Simulation summary

formula & symmetry & theory & result \\
\hline
trigonal NiPdV2O8 (nickel palladium vanadium oxide) & P-3m1, no. 164 & r2SCAN+U & magnetic moment 0.17 Bohr magnetons per atom \\
monoclinic Bi2SnS4 (bismuth tin sulfide) & C2/m, no. 12 & r2SCAN+rVV10 & energy above hull (E_hull) 45 meV/atom; energy of cohesion 3.41 eV/atom; mass density 6.19 g cm⁻³; formation energy with SOC -0.337 eV/atom \\